Calculated properties

At the DFT-PBE level, rhombohedral Tl3AsS3 in R3m shows a hole mass (harmonic mean over directions) of 0.382 m_e.
At the DFT-PBE level, Al3BN4 in P-43m shows a hole mass (harmonic mean over directions) of 0.770 m_e.
At the DFT-r2SCAN level, trigonal PbCdS2 in P3m1 (3 GPa) shows a hole mass (harmonic mean over directions) of 0.640 m_e.
At the r2SCAN+rVV10 level, rhombohedral BaSc2B2O7 in R32 shows a hole mass (harmonic mean over directions) of 2.463 m_e.
At the GFN1-xTB (tight binding) level, monoclinic SnSi5C6 in Pm (biaxially strained by +0.75% in the (001) plane) shows a hole mass (harmonic mean over directions) of 0.890 m_e, an energy relative to the unstrained cell of 1.897 meV/atom and a mean in-plane stress, positive in tension of 3.446 GPa.
At the DFT (LDA) level, rhombohedral YSc2Al2N5 in R3m (3 GPa) (remark: doubtful: the gap is so narrow that the bands may be inverted) shows a hole mass (harmonic mean over directions) of 0.430 m_e.
According to DFT-PBE, tetragonal Li2ZnSnSe4 in I-4 (biaxially strained by +1% in the (001) plane) has a hole mass (harmonic mean over directions) of 0.432 m_e, an energy relative to the unstrained cell of 0.474 meV/atom and a mean in-plane stress, positive in tension of 0.330 GPa.
At the DFT-PBE level, orthorhombic GeSi3O8 in Cmmm shows a hole mass (harmonic mean over directions) of 1.259 m_e.